Calculated properties

1. gas-phase dissociative ionization e⁻ + WCl5(PMe3) → WCl5⁺ + PMe3 + 2 e⁻: ωB97M-V//ωB97X-D3(BJ) (remark: not checked against measurements) 0 K thermochemical limit for the reaction 10.35 eV
2. dissociative ionization of gaseous HfCl3(OH) by electron impact to give HfCl3 + OH⁺ + 2 e⁻: ωB97M-V//ωB97X-D3(BJ) (remark: not checked against measurements) 0 K thermochemical limit for the reaction 18.76 eV
3. gas-phase dissociative ionization e⁻ + TiCl3(OtBu) → TiCl3⁺ + OtBu + 2 e⁻: r2SCAN-D4//ωB97X-D3(BJ) (remark: not checked against measurements) 0 K thermochemical limit for the reaction 13.03 eV
4. the gas-phase dissociative electron attachment e⁻ + WCl4(OH) → WCl3(OH)⁻ + Cl: ωB97M-V//ωB97X-D3(BJ) (remark: not checked against measurements) 0 K thermochemical limit for the reaction 0.97 eV
5. gas-phase dissociative electron attachment e⁻ + SnMe3(CH2SiMe3) → SnMe3⁻ + CH2SiMe3: B2GP-PLYP-D3(BJ)//ωB97X-D3(BJ) (remark: not checked against measurements) 0 K thermochemical limit for the reaction 1.47 eV
6. I⁻ formation from gas-phase MgI by electron attachment with loss of atomic Mg: r2SCAN-D4//ωB97X-D3(BJ) (remark: not checked against measurements) 0 K thermochemical limit for the reaction -0.78 eV
7. electron-attachment-induced O2CH loss from gas-phase Mn(O2CH)2 giving Mn(O2CH)⁻: PBE0-D3(BJ)//ωB97X-D3(BJ) (remark: not checked against measurements) 0 K thermochemical limit for the reaction 3.94 eV
8. electron-attachment-induced OH loss from gas-phase SiO(OH) giving SiO⁻: B2GP-PLYP-D3(BJ)//ωB97X-D3(BJ) (remark: not checked against measurements) 0 K thermochemical limit for the reaction 2.55 eV
9. gas-phase ion-pair formation e⁻ + SnMe3(dmae) → SnMe3⁻ + dmae⁺ (rearranged) + e⁻, dmae: 2-dimethylaminoethoxo: B2GP-PLYP-D3(BJ)//ωB97X-D3(BJ) (remark: not checked against measurements) 0 K thermochemical limit for the reaction 6.89 eV
10. dissociative ionization of gaseous SiH(NH2)3 by electron impact to give SiH(NH2)2 + NH2⁺ + 2 e⁻: r2SCAN-D4//ωB97X-D3(BJ) (remark: not checked against measurements) 0 K thermochemical limit for the reaction 15.51 eV
11. dissociative ionization of gaseous Mo(CF3)Cl5 by electron impact to give MoCl5 + CF3⁺ + 2 e⁻: r2SCAN-D4//ωB97X-D3(BJ) (remark: not checked against measurements) 0 K thermochemical limit for the reaction 9.63 eV
12. the gas-phase dissociative electron attachment e⁻ + GeCl3(OAc) → GeCl3 + OAc⁻: B2GP-PLYP-D3(BJ)//ωB97X-D3(BJ) (remark: not checked against measurements) 0 K thermochemical limit for the reaction 0.63 eV
13. gas-phase dissociative ionization e⁻ + RuMeF → RuF + CH3⁺ + 2 e⁻: CCSD(T)//ωB97X-D3(BJ) (remark: not checked against measurements) 0 K thermochemical limit for the reaction 12.46 eV
14. gas-phase ion-pair formation e⁻ + Mo(NtBu)Br2 → MoBr2⁻ + NtBu⁺ (rearranged) + e⁻: B2GP-PLYP-D3(BJ)//ωB97X-D3(BJ) (remark: not checked against measurements) 0 K thermochemical limit for the reaction 8.76 eV
15. electron-attachment-induced CO loss from gas-phase MnBr(CO)2 giving MnBr(CO)⁻: PBE0-D3(BJ)//ωB97X-D3(BJ) (remark: not checked against measurements) 0 K thermochemical limit for the reaction -0.54 eV
16. gas-phase dissociative electron attachment e⁻ + SiMe2(OMe) → SiMe2⁻ + OCH3: r2SCAN-D4//ωB97X-D3(BJ) (remark: not checked against measurements) 0 K thermochemical limit for the reaction 3.19 eV
17. gas-phase ion-pair formation e⁻ + i-Si4H10 → Si(SiH3)3⁺ + H⁻ + e⁻: B2GP-PLYP-D3(BJ)//ωB97X-D3(BJ) (remark: not checked against measurements) 0 K thermochemical limit for the reaction 10.15 eV
18. gas-phase dissociative ionization e⁻ + GeHMe → GeH⁺ + CH3 + 2 e⁻: ωB97M-V//ωB97X-D3(BJ) (remark: not checked against measurements) 0 K thermochemical limit for the reaction 10.37 eV
19. the gas-phase dissociative electron attachment e⁻ + SnF2I → SnF2⁻ + I: B2GP-PLYP-D3(BJ)//ωB97X-D3(BJ) (remark: not checked against measurements) 0 K thermochemical limit for the reaction -0.52 eV
20. dissociative electron attachment to gas-phase SnHCl yielding H⁻ and SnCl: B2GP-PLYP-D3(BJ)//ωB97X-D3(BJ) (remark: not checked against measurements) 0 K thermochemical limit for the reaction 1.91 eV
21. gas-phase dissociative electron attachment e⁻ + SiCl2(NMe2)2 → SiCl(NMe2)2 + Cl⁻: PBE0-D3(BJ)//ωB97X-D3(BJ) (remark: not checked against measurements) 0 K thermochemical limit for the reaction 1.29 eV
22. the gas-phase dissociative ionization e⁻ + SnH2(thf) → SnH2⁺ (as loosely held pieces) + THF + 2 e⁻, thf: tetrahydrofuran: PBE0-D3(BJ)//ωB97X-D3(BJ) (remark: not checked against measurements) 0 K thermochemical limit for the reaction 8.44 eV
23. e + MoO2F → F + MoO2+ + 2e (dissociative ionization, gas phase): ωB97M-V//ωB97X-D3(BJ) (remark: not checked against measurements) 0 K thermochemical limit for the reaction 14.49 eV
24. dissociative (e,2e) reaction of gas-phase CFBrI2 leading to neutral CFBrI and the I⁺ ion: CCSD(T)//ωB97X-D3(BJ) 0 K thermochemical limit for the reaction 12.07 eV